Calculated properties

| formula | space group | system | functional | remark | result |
|---|---|---|---|---|---|
| MnPd5Sb | P4/mmm | - | MACE-MPA-0 (machine-learned potential) | - | elastic constant C44 68.58 GPa; Poisson's ratio (Hill average) 0.330; longitudinal speed of sound in a polycrystal 4.460 km/s; transverse speed of sound in a polycrystal 2.248 km/s; elastic Debye temperature 291.4 K |
| RuFeNi4 | Pmmm, #47 | - | r²SCAN | doubtful: it includes the strain energy of another functional's geometry | formation energy 0.0 eV per atom |
| CaSbO$_{3}$ | C2/m | - | mTASK | - | mean electron effective mass 0.40 electron masses |
| barium magnesium copper arsenide (Ba$_{3}$Mg$_{2}$Cu$_{2}$As$_{4}$) | P$\bar{3}$m1 | uniaxial strain ε = -1% along [11$\bar{2}$0] | HSE | - | mean transverse strain 0.257 % |